Simulation summary

Calculations on Hf4GaO8 (F-43m) (-1% biaxial strain in the (001) plane) with DFT-LDA yield a density of states within about 0.4 eV of the Fermi energy of 0.223 states/eV per atom.
Calculations on orthorhombic TaWIr3Co3 (Amm2, no. 38) (at 5 gigapascals) with hybrid DFT (HSE06) yield a magnetic moment per atom of 0.40 Bohr magnetons per atom.
Calculations on triclinic InSeCl7 (P1, no. 1) with r²SCAN+D3(BJ) (remark: doubtful) yield an electron effective mass of 4.14 m_0.
With AM05, we obtain for orthorhombic Sc3RhNi2Ge3 (Amm2, no. 38) a density of states within about 0.2 eV of the Fermi energy of 0.504 states/eV per atom.
With r²SCAN+D3(BJ), we obtain for monoclinic KSbI4 (C2/m, no. 12) a theoretical band gap of 1.69 eV.
With LDA+SOC, we obtain for tetragonal Ta2Mn3Al (P4/mmm, no. 123) (under biaxial strain of -2.4% in the (110) plane) a magnetic moment per atom of 0.22 Bohr magnetons per atom.
Calculations on tetragonal Y2ZrIr3 (P4/mmm, no. 123) (under biaxial strain of +2% in the (001) plane) with DFT (PBEsol) (remark: doubtful) yield a density of states within about 0.2 eV of the Fermi energy of 0.629 states/eV per atom and a strain energy of 10.70 meV per atom.
Calculations on monoclinic Hf2ZrSnS8 (C2/m, no. 12) with HSE06+D3(BJ) (remark: doubtful: it includes the strain energy of another functional's geometry) yield an E − E(P2 ordering) of -0.035 meV per atom.
With MS-PBEl, we obtain for VRhCoNi (Pmmm) (remark: doubtful: it includes the strain energy of another functional's geometry) a formation energy per atom of -0.30 eV/atom.
With DFT-LDA, we obtain for rhombohedral HfTi2Cr2N5 (R-3m, no. 166) (remark: not the ground state) a density of states within about 0.2 eV of the Fermi energy of 0.451 states/eV per atom and a largest single-site spin moment (m_max) of 2.219 μ_B.
With MEAM (force field), we obtain for TiNi2 (Immm) (remark: doubtful: it relaxed to a cell whose proportions differ from the given one's by over 8%) a mean atomic volume of 12.8 Å³ per atom.
Calculations on MgHfNbC (P2/m) with DFT (r2SCAN) yield an elastic-constant Debye temperature TD of 376.8 K.
With EAM (force field), we obtain for Fe4PtPd (F-43m) a Voigt–Reuss–Hill shear modulus of 86.65 GPa, an E_VRH of 229.2 GPa, a second-order elastic constant C11 of 309.9 GPa, a second-order elastic constant C12 of 168.3 GPa, a second-order elastic constant C44 of 99.17 GPa and an isotropic Poisson ratio (VRH) of 0.323.
With DFT (r2SCAN), we obtain for rhombohedral AlSb (R-3m, no. 166) (at 2 gigapascals) a density of states within about 0.2 eV of the Fermi energy of 0.488 states/eV per atom and an avg. Fermi velocity vF of 14.51 10⁵ m/s.
Calculations on NbNi2Fe (P4/mmm) with DFT (PBEsol) yield a μ_orb of the most magnetic element of 0.045 μ_B.
Calculations on triclinic CuFeBr2I2 (P1, no. 1) with mTASK yield a theoretical band gap of 1.03 eV.